Crystal & Symmetry & Theory & Phonon energy below which half of the resistivity at 77 K lies [meV] \\
\hline
Ba5Ga5Sn & P-6m2 & PBEsol with spin–orbit coupling & 7.5 \\